DFT results

Q: What does r²SCAN+D3(BJ)-ATM give for the (110) facet of orthorhombic CuZnO2 in Pmma (7.9 Å film) (remark: doubtful: the gap is so narrow that the bands may be crossed or inverted)?
A: The calculated bandgap energy is 0.04 eV.